Calculated properties

LDA gives AgPbSeF (P4/nmm) a theoretical E$_{gap}$ of 1.12 eV.